{"formula": "trigonal potassium scandium tantalum oxide (K₃ScTa₂O₈)", "sg": "P-3m1", "xc": "HSE", "computed direct band gap [eV]": 5.95, "computed band gap in the presence of spin-orbit coupling [eV]": 5.79, "computed direct band gap with SOC [eV]": 5.87}
{"formula": "C7H14O2Cl2", "sg": "P1", "xc": "r2SCAN+rVV10 shifted to the HSE06 gap", "n(589 nm) at 24° from c": 1.57, "refractive index n at 26° from [010] (λ = 589 nm)": 1.59, "RI at 589 nm (vibration direction 5° from a)": 1.66}
{"formula": "monoclinic aluminum tungsten oxide (AlWO₄)", "sg": "P2₁/c", "xc": "r2SCAN+U", "average tungsten spin moment with its induced spin polarisation included [Bohr magnetons]": 1}
{"formula": "triclinic C₁₁H₁₆N₃O₈P", "sg": "P-1", "xc": "r2SCAN+rVV10 shifted to the HSE06 gap", "n(589 nm) at 43° from c": 1.59, "RI at 589 nm (vibration direction 49° from a)": 2.00, "refractive index n at 42° from [010] (λ = 589 nm)": 2.15}